First-principles data

## monoclinic InAl3As2P2 (Pm)
r2SCAN meta-GGA results
volume: 23 Å³/atom